{"compound": "H–Si(100)(2×1) with one Si–H bond per dimer atom", "system": "Cl atom (in Cl2HSi; bonded to Si; one of 2 alike) of the adsorbed product of the step Si-H* + SiHCl3 → Si-SiHCl2* + HCl, areal coverage of 0.85 per square nanometer", "method": "r²SCAN on r²SCAN+rVV10 geometries", "remark": "the product may have lower forms", "Bader charge of Cl (ground state) [e]": -0.75, "Bader charge of Cl (with the core hole, counting its charge) [e]": 0.01, "adsorbate's gain of Bader electrons with the core hole (which overstates the charge transfer)": 0.40}
{"compound": "TiN(100) (clean surface)", "system": "Cl atom (bonded to Mo) of intact adsorbed MoCl5, areal coverage of 0.86 per square nanometer", "method": "r²SCAN on r²SCAN+rVV10 geometries", "remark": "may be in another magnetic state", "Bader charge of Cl (ground state) [e]": -0.53}
{"compound": "adsorbate-free Cu(111)", "system": "Cl atom (bonded to Mo) of intact adsorbed MoCl5, areal coverage of 1.14 per square nanometer", "method": "r²SCAN on r²SCAN+rVV10 geometries", "remark": "a charge-transfer final state, so the main line may lie higher; may include a change of magnetic state", "Bader charge of Cl (with the core hole, counting its charge) [e]": 0.02, "adsorbate's gain of Bader electrons with the core hole (which overstates the charge transfer)": 0.81}
{"compound": "excess chlorine atom in a-Ti35Si22N43", "system": "in one cell, at the most stable site, with nearby atoms Si 2.29, Ti 2.65, Ti 2.82, Ti 2.87, Ti 3.01, Ti 3.35 Å away", "method": "r²SCAN", "remark": "a most stable site has a host atom moved to another place, and a lower one may have been missed; a learned potential made the glass", "Bader charge of Cl [e]": -0.76, "rough partial volume of Cl [Å³]": 9.2, "change in the cell's magnetic moment on adding Cl [μB]": -2.04, "largest displacement of a host atom (one of Si) [Å]": 2.24}
{"compound": "NiAl(110) (clean surface)", "system": "Cl atom (bonded to Al and Ni of the surface) of reacted PCl3 (split into P (on Al and Ni) and 3 × Cl (on Al and Ni)), areal coverage of 1.08 per square nanometer", "method": "r²SCAN on r²SCAN+rVV10 geometries", "remark": "other products may be lower", "Bader charge of Cl (ground state) [e]": -0.73, "Bader charge of Cl (with the core hole, counting its charge) [e]": -0.11, "adsorbate's gain of Bader electrons with the core hole (which overstates the charge transfer)": 0.46}
{"compound": "monoclinic zirconium dioxide", "system": "Cl(O)–N(O) pair, charge 0, on the O site with 3 Zr at 2.05 to 2.16 Å and the O site with 4 Zr at 2.15 to 2.27 Å, atom: Cl with 5 Zr at 2.44 to 3.29 Å and 9 O at 2.63 to 3.04 Å, part of the defect", "method": "r²SCAN", "Bader charge of Cl (ground state) [e]": -0.69}
{"compound": "adsorbate-free Al(111)", "system": "Cl atom (bonded to Al of the surface) of the adsorbed product of the step MoOCl4 → MoOCl3* + Cl*, areal coverage of 0.91 per square nanometer", "method": "r²SCAN on r²SCAN+rVV10 geometries", "remark": "the product may have lower forms", "Bader charge of Cl (ground state) [e]": -0.80, "Bader charge of Cl (with the core hole, counting its charge) [e]": -0.09, "adsorbate's gain of Bader electrons with the core hole (which overstates the charge transfer)": 0.42}
{"compound": "amorphous InGaZnO4 surface at a coverage of 6.9 OH per nm²", "system": "Cl atom (in Cl3Hf; bonded to Hf, and to Ga of the surface) of the adsorbed product of the step O-H* + HfCl4 → O-HfCl3* + HCl, areal coverage of 0.86 per square nanometer", "method": "r²SCAN on r²SCAN+rVV10 geometries", "remark": "one small patch, and a learned potential made the glass; the surface is metastable, as it has a lower form; the product may have lower forms", "Bader charge of Cl (ground state) [e]": -0.68, "Bader charge of Cl (with the core hole, counting its charge) [e]": 0.02, "adsorbate's gain of Bader electrons with the core hole (which overstates the charge transfer)": 0.19}
{"compound": "Ru(0001), with a full layer of H in fcc hollows", "system": "Cl atom (bonded to 3 Ru of the surface) of reacted Cl2 (split into 2 × Cl (on Ru)), coverage 0.99 per nm²", "method": "r²SCAN on r²SCAN+rVV10 geometries", "remark": "other products may be lower", "Bader charge of Cl (ground state) [e]": -0.38, "Bader charge of Cl (with the core hole, counting its charge) [e]": 0.01, "adsorbate's gain of Bader electrons with the core hole (which overstates the charge transfer)": 0.64}
{"compound": "adsorbate-free Ir(111)", "system": "Cl atom (in ClSi; bonded to Si) of reacted SiCl2 (split into ClSi (on Ir) and Cl (on Ir)), areal coverage of 0.98 per square nanometer", "method": "r²SCAN on r²SCAN+rVV10 geometries", "remark": "other products may be lower", "Bader charge of Cl (ground state) [e]": -0.73, "Bader charge of Cl (with the core hole, counting its charge) [e]": -0.07, "adsorbate's gain of Bader electrons with the core hole (which overstates the charge transfer)": 0.92}
{"compound": "adsorbate-free Mo(110)", "system": "Cl atom (in ClW; bonded to W) of reacted WCl5 (split into ClW (on Mo) and 4 × Cl (on Mo)), areal coverage of 0.89 per square nanometer", "method": "r²SCAN on r²SCAN+rVV10 geometries", "remark": "other products may be lower", "Bader charge of Cl (ground state) [e]": -0.59}
{"compound": "β-Si3N4 (0001) facet functionalized with NH2 at 6.0/nm² and NH at 6.0/nm²", "system": "Cl atom (bonded to Sn; accepting 2 H bonds from N; one of 4 alike) of intact adsorbed SnCl4, areal coverage of 0.67 per square nanometer", "method": "r²SCAN on r²SCAN+rVV10 geometries", "Bader charge of Cl (ground state) [e]": -0.60, "Bader charge of Cl (with the core hole, counting its charge) [e]": 0.07, "adsorbate's gain of Bader electrons with the core hole (which overstates the charge transfer)": 0.16, "range of the initial-state Cl 2p3/2 shifts over the like atoms (highest less lowest) [eV]": 0.54}
{"compound": "pristine (010) facet of Pnma NiSi (smallest lattice constant b)", "system": "Cl atom (bonded to Ta, and to Ni of the surface; Cl-Ta 2.39 Å, Cl-surface Ni 2.26 Å) of intact adsorbed TaCl5, areal coverage of 0.89 per square nanometer", "method": "r²SCAN on r²SCAN+rVV10 geometries", "remark": "the thin slab distorts; the surface is metastable, as it has a lower form; at best metastable, as a reacted form is lower", "Bader charge of Cl (ground state) [e]": -0.53, "Bader charge of Cl (with the core hole, counting its charge) [e]": -0.02, "adsorbate's gain of Bader electrons with the core hole (which overstates the charge transfer)": 0.72}
{"compound": "AlN(0001), with NH2 on three in four of the top Al atoms and NH3 on the rest", "system": "Cl atom (in Cl3Si; bonded to Si; one of 3 alike) of reacted SiCl4 (split into Cl3H2NSi (with NH2 from the slab, with no bond to the surface) and Cl (on Al)), coverage 1.00 per nm²", "method": "r²SCAN on r²SCAN+rVV10 geometries", "remark": "the slab has an unscreened polarization field; other products may be lower", "Bader charge of Cl (ground state) [e]": -0.75, "Bader charge of Cl (with the core hole, counting its charge) [e]": 0.04, "adsorbate's gain of Bader electrons with the core hole (which overstates the charge transfer)": 0.13, "range of the initial-state Cl 2p3/2 shifts over the like atoms (highest less lowest) [eV]": 0.06}
{"compound": "surface-hydroxylated (0001) α-Al2O3 (areal density of bridging OH = 15.3 nm⁻²)", "system": "Cl atom (in Cl2Hf; bonded to Hf; accepting an H bond from O) of the adsorbed product of the step O-H* + O-HfCl3* → (O)2HfCl2* + HCl (earlier: HfCl4 binds at O-H and loses Cl as HCl), areal coverage of 0.73 per square nanometer", "method": "r²SCAN on r²SCAN+rVV10 geometries", "remark": "the product may have lower forms", "Bader charge of Cl (ground state) [e]": -0.72, "Bader charge of Cl (with the core hole, counting its charge) [e]": 0.05, "adsorbate's gain of Bader electrons with the core hole (which overstates the charge transfer)": 0.23}
{"compound": "hydroxylated cubic bixbyite Y2O3(111) (3.1 bridging OH/nm²)", "system": "Cl atom (in Cl3Hf; bonded to Hf; accepting an H bond from O) of the adsorbed product of the step O-H* + HfCl4 → O-HfCl3* + HCl, areal coverage of 0.52 per square nanometer", "method": "r²SCAN on r²SCAN+rVV10 geometries", "remark": "the product may have lower forms", "Bader charge of Cl (ground state) [e]": -0.69, "Bader charge of Cl (with the core hole, counting its charge) [e]": 0.07, "adsorbate's gain of Bader electrons with the core hole (which overstates the charge transfer)": 0.22}
{"compound": "bare RuAl(110)", "system": "Cl atom (bonded to Si) of intact adsorbed SiMeCl3, coverage 1.00 per nm²", "method": "r²SCAN on r²SCAN+rVV10 geometries", "remark": "at best metastable, as a reacted form is lower", "Bader charge of Cl (ground state) [e]": -0.74}
{"compound": "α-cristobalite SiO2(101) with 4.9 Cl per nm²", "system": "surface Cl atom (bonded to O of the adsorbate; 0.3 Å above the adsorbate-free surface's top heavy atom) beside reacted atomic O (turned into ClO (with Cl from the slab, on Si)), coverage 0.61 per nm²", "method": "r²SCAN on r²SCAN+rVV10 geometries", "remark": "other products may be lower; less sure, as electrons probably drifted into a level that the hole pulls down", "Bader charge of Cl (with the core hole, counting its charge) [e]": 0.65}
{"compound": "adsorbate-free Co(0001)", "system": "Cl atom (bonded to 3 Co of the surface) of reacted MoCl5 (split into Cl4Mo (on Co) and Cl (on Co)), areal coverage of 1.19 per square nanometer", "method": "r²SCAN on r²SCAN+rVV10 geometries", "remark": "other products may be lower", "Bader charge of Cl (ground state) [e]": -0.52, "Bader charge of Cl (with the core hole, counting its charge) [e]": -0.03, "adsorbate's gain of Bader electrons with the core hole (which overstates the charge transfer)": 0.63}
{"compound": "Ni (nickel)", "space_group": "Fm-3m", "system": "interstitial chlorine diffusion, FM order, highest TS for 3D diffusion, CN(Cl–Ni) = 4", "method": "RPBE", "Bader charge of Cl [e]": -0.54, "Bader volume of Cl [Å³]": 12.5, "magnetic moment of Cl [μB]": 0.06, "change in total magnetic moment from the perfect crystal [μB]": -1.7}
{"compound": "ZnTe (zinc telluride)", "space_group": "F-43m", "system": "Cl replacing Te at the coherent twin interface with (111) twin plane, ortho-twin, in the +1 charge state", "method": "r²SCAN", "Bader charge of Cl (on the site nearest the fault plane) [e]": -0.69, "distance from Cl to its nearest atom (on the site nearest the fault plane) [Å]": 2.591, "Bader charge of Cl (far from the fault) [e]": -0.69, "distance from Cl to its nearest atom (far from the fault) [Å]": 2.6}
{"compound": "bare Ge(100) p(2×2) surface with tilted dimers", "system": "Cl atom (bonded to Ge of the surface) of reacted BCl3 (split into BCl2 (on Ge) and Cl (on Ge)), areal coverage of 0.78 per square nanometer", "method": "r²SCAN on r²SCAN+rVV10 geometries", "remark": "other products may be lower", "Bader charge of Cl (ground state) [e]": -0.57, "Bader charge of Cl (with the core hole, counting its charge) [e]": 0.07, "adsorbate's gain of Bader electrons with the core hole (which overstates the charge transfer)": 0.31}
{"compound": "adsorbate-free W(110)", "system": "Cl atom (in ClMoO2; bonded to Mo) of the adsorbed product of the step MoO2Cl2 → MoO2Cl* + Cl*, areal coverage of 0.88 per square nanometer", "method": "r²SCAN on r²SCAN+rVV10 geometries", "remark": "the product may have lower forms", "Bader charge of Cl (ground state) [e]": -0.55, "Bader charge of Cl (with the core hole, counting its charge) [e]": 0.02, "adsorbate's gain of Bader electrons with the core hole (which overstates the charge transfer)": 0.78}
{"compound": "tungstenite (tungsten disulfide)", "space_group": "P6_3/mmc", "system": "Cl(S)–N(S) pair, 2H polytype, at the measured lattice, charge 0, atom: Cl with 3 W at 2.52 Å, 1 N at 2.77 Å and 6 S at 3.16 to 3.17 Å, part of the defect", "method": "r²SCAN", "Bader charge of Cl (ground state) [e]": -0.51}